Task: estimate the r2SCAN result for the (100) surface of K5Cl3Br2 [C2/m] (6.6 Å film).
Answer: ionisation energy 5.5 eV

Q: What does LDA give for a 2D sheet of germanium(II) oxide [No. 129] (layer count 3)?
A: The ionisation energy is 5.1 eV.

Task: estimate the LAK result for Sb-site Sn in a sheet of BiSbSeTe₂ (site fraction 1/4) (remark: doubtful).
Answer: ionisation energy 4.8 eV

Q: What does PBE+D3(BJ) give for a sheet of MoSSe [Imm2] (2 layers)?
A: The ionisation energy is 5.2 eV.

Task: estimate the r²SCAN+D3(BJ)-ATM result for a (110) slab of B1 potassium fluoride (15.0 Å thick film).
Answer: ionisation energy 5.9 eV
In the lab, KF (Fm-3m) shows an ionisation energy of 10.44 eV (photoelectric threshold).

Q: What does PBEsol+D3(BJ) give for a sheet of 1T-SnSe2 [P-3m1] (2 layers)?
A: The ionisation energy is 5.9 eV.

Task: estimate the PBE+D3(BJ) result for a (112̄0) slab of Zn₂SSe [No. 156] (3.9 Å thick film).
Answer: ionisation energy 6.3 eV

Task: estimate the HSE06 result for a (112̄0) slab of MgScAlO₄ [No. 160] (6.5 Å thick film).
Answer: ionisation energy 6.8 eV

Q: What does PBEsol give for a (010) slab of InGaAlP₃ [No. 44] (8.0 Å thick film)?
A: The ionisation energy is 5.4 eV.

Q: What does LDA give for a 2D sheet of Hf₂SSe₃ [No. 6] (1-layer-thick film)?
A: The ionisation energy is 5.9 eV.

Task: estimate the TPSS result for a 2D sheet of Sn₂SSe₃ [No. 7] (layer count 2) (remark: doubtful).
Answer: ionisation energy 6.1 eV

Task: estimate the HSE06 result for a (112̄0) slab of CdHgSTe [No. 160] (6.6 Å thick film).
Answer: ionisation energy 5.9 eV

Task: estimate the PBE result for a (101) slab of KInTe₂ [No. 140] (11.4 Å thick film).
Answer: ionisation energy 4.8 eV

Task: estimate the optB88-vdW result for a 2D sheet of tetragonal stannous oxide (layer count 4).
Answer: ionisation energy 4.4 eV
Experiment gives SnO (P4/nmm) an ionisation energy of 4.65 eV (film, p-type, measured in air, photoelectron spectroscopy in air).

Task: estimate the HSE06@PBE result for a (100) slab of SnGeO₄ [No. 119] (5.8 Å thick film).
Answer: ionisation energy 7.7 eV

Q: What does HSE06@PBE give for a (001) slab of monoclinic hafnia [No. 14] (5.2 Å thick film)?
A: The ionisation energy is 8.3 eV.

Q: What does PW91 give for a (010) slab of HfVO₄ [No. 7] (14.8 Å thick film)?
A: The ionisation energy is 4.6 eV.

Q: What does HSEsol give for a (010) film of PbTe (about 8 Å thick, with Se for the outermost Te)?
A: The ionisation energy is 5.2 eV.

Q: What does HSE06@PBE give for a (101̄0) slab of 2H-zinc(II) selenide (13.8 Å thick film)?
A: The ionisation energy is 6.3 eV.
In experiments on ZnSe (F-43m), the ionisation energy is 6.82 eV (vacuum-cleaved surface).

Task: estimate the PBEsol result for a (010) slab of Al₂PAs [No. 8] (6.0 Å thick film).
Answer: ionisation energy 5.5 eV

Q: What does HSE06@PBE give for the (010) surface of SiO2 [Cc] (13.2 Å film)?
A: The ionisation energy is 7.9 eV.
In experiments on SiO2 (amorphous), the ionisation energy is 9.4 eV.

Q: What does LDA give for a (001) slab of silicon [No. 12] (4.7-Å-thick slab passivated with hydrogen)?
A: The ionisation energy is 5.4 eV.

Task: estimate the PBE result for a (001) slab of cubic CsO₄Cl [No. 216] (4.0 Å thick film).
Answer: ionisation energy 6.8 eV

Q: What does PBE give for the (11-20) surface of HgMg3S3Se [P3m1] (8.3 Å film)?
A: The ionisation energy is 6.1 eV.